DFT results

With DFT (PBEsol), we obtain for Pb2ZrTiO6 (P4/mmm) (remark: doubtful) an electron effective mass of 0.74 m_e.